{"formula": "bare wurtzite ZnO(10-10)", "case": "surface Zn atom (bonded to 3 O, and to N of the adsorbate; 0.2 Å above the adsorbate-free surface's top heavy atom) beside the adsorbed product of the step SiMe3(NMe2) → SiMe3* + NMe2*, coverage 0.75 per nm²", "xc": "PBEsol ΔSCF on r2SCAN+rVV10 geometries", "remark": "its lab check passed, but had no case like this; the product may have lower forms", "zinc 2p3/2 core-electron binding energy shift (ΔCEBE) from the same level in the substrate [eV]": 0.72}
{"formula": "a-InGaZnO4 (6.9 OH/nm²)", "case": "Zn atom (bonded to 2 O of the surface) of the adsorbed product of the step O-H* + O-ZnEt* → (O)2Zn* + C2H6 (earlier: ZnEt2 binds at O-H and loses Et as C2H6), adsorbed at an areal density of 0.86/nm²", "xc": "r2SCAN ΔSCF on r2SCAN+rVV10 geometries", "remark": "not checked against measurements; one small patch, and a learned potential made the glass; the surface is metastable, as it has a lower form; the product may have lower forms", "core-level Zn 2p3/2 binding-energy shift (relative to Zn bonded to 2 C in gaseous ZnEt2) [eV]": -0.75, "initial-state part of the Zn 2p3/2 shift (relative to Zn bonded to 2 C in gaseous ZnEt2) [eV]": 0.12, "final-state (screening) part of the Zn 2p3/2 shift (relative to Zn bonded to 2 C in gaseous ZnEt2) [eV]": -0.87}